First-principles data

With r2SCAN+rVV10, we obtain for the reaction O-H* + HfCp2Cl2 → O-Hf(C5H5)Cl2* + CpH (HfCp2Cl2 = dichlorobis(cyclopentadienyl)hafnium) on non-crystalline HfO$_{2}$ with 6.7 surface OH groups per square nanometer (1.19 nm² cell) (remark: not checked against measurements; one patch of a glass that a learned potential made) a reaction energy from the separated reactants to the adsorbed products of -1.81 eV, a reaction energy from the separated reactants to the separated products of -1.41 eV and a desorption energy of the gaseous by-product of 0.40 eV.

With HSE06-D3//r2SCAN+rVV10, we obtain for atomic Cl adsorbed on GaN(0001), with three Cl for every four top Ga atoms (coverage 0.95 per nm², reacted: on 1 Ga, Cl came loose from the slab, and in the surface 4 Ga-Cl bonds opened and 1 Ga-Cl bond formed) (remark: not checked against measurements; the slab has an unscreened polarization field; other products may be lower) an adsorption energy with surface reaction, referenced to the gas-phase molecule (exothermic negative) of -0.84 eV.

With RPBE on rescaled r2SCAN geometries, we obtain for an interstitial hydrogen atom (H$_{\mathrm{i}}$) in Ta$_{2}$AlC (#194) (under 1 bar of H2, if no compound forms) (remark: not checked against measurements) a log10 of the equilibrium concentration of dissolved H in atoms per host atom at 100 °C of -10.6, a log10 of the equilibrium concentration of dissolved H in atoms per host atom at 400 °C of -7.5 and a log10 of the equilibrium concentration of dissolved H in atoms per host atom at 800 °C of -5.9.

Calculations on the reactant complex of the gas-phase oxidative addition Ir(EtCp) + CH3OH → IrH(CH3O)(EtCp) (triplet) with ωB97X-D3(BJ) yield an O–H distance (bond broken in the reaction) of 0.96 Å, a Mayer bond order for the oxygen–hydrogen bond that undergoes cleavage in the reaction of 0.95, an Ir-O bond distance (bond that forms during the reaction) of 2.16 Å, a Mayer bond order of the Ir–O bond formed in the reaction of 0.31, an Ir-H bond distance (bond that forms during the reaction) of 2.63 Å and a Mayer bond order of the Ir–H bond formed in the reaction of 0.00.

Calculations on the aqueous cleavage of the In-P bond of In(OH)2(H2O)-PH2 (a cluster model of InP) by water (2 further explicit waters, in pure water, hydrolysis) with ωB97M-V/SMD//B3LYP-D4 (remark: this method missed its lab check; the change with temperature is unreliable; the metal has fewer neighbors than in many solids, so may react far more easily than its film; the metal may hold too few waters; ωB97M-V's barriers on metals are below measured ones) yield a ΔG‡(80 °C, largest rise from reactants or any earlier minimum) of 105.8 kJ mol⁻¹, a log10(k$_{Eyring}$/s⁻¹) per bond at 80 °C in pure water of -2.8, a ΔG‡(160 °C, largest rise from reactants or any earlier minimum) of 121.7 kJ mol⁻¹ and a log10(k$_{Eyring}$/s⁻¹) per bond at 160 °C in pure water of -1.7.

With LAK + Boltzmann transport with a constant mean free path, we obtain for LaIr$_{2}$Ge$_{2}$ (#129) (r2SCAN structure) (remark: the same calculation in r2SCAN missed its lab check; so anisotropic that a polycrystal's value can lie far from the mean) a 1/(e·abs(mean R$_{H}$)) at 295 K of 1.81 ×10²² cm⁻³ and a μ$_{Hall}$/ℓ (T = 295 K, MFP ℓ in nm) of 2.12 cm²/Vs.

With transition-state theory on r2SCAN+rVV10, we obtain for the reaction O-H* + HfCp(OMe)3 → O-Hf(OMe)3* + CpH (HfCp(OMe)3 = (cyclopentadienyl)trimethoxohafnium) on hydroxylated ($\bar{1}$11) surface of monoclinic ZrO$_{2}$, with 4.5 bridging OH groups per nm² (1.33 nm² cell, gas at 10 Pa) (remark: not checked against measurements) an activation energy from the local Arrhenius slope for gaseous product desorption at 250 °C of 0.58 eV, a log₁₀ of the Arrhenius prefactor for desorption of the gaseous reaction product, in s⁻¹, at 250 °C of 15.9 and a log10[k$_{des}$(product) (s⁻¹)] at 250 °C of 10.3.

With scalar-relativistic r2SCAN, we obtain for an isolated neutral Mg–Ti atom pair (lowest electronic state found, head-on collision, by centre-of-mass energy) (remark: not checked against measurements; r2SCAN's free Ti atom has a configuration that isn't the lowest in CCSD(T)) a turning-point distance for a collision energy of 1 eV of 2.125 Å, a turning-point distance for a collision energy of 3 eV of 1.861 Å, a turning-point distance for a collision energy of 10 eV of 1.499 Å, a turning-point distance for a collision energy of 30 eV of 1.195 Å and a turning-point distance for a collision energy of 100 eV of 0.904 Å.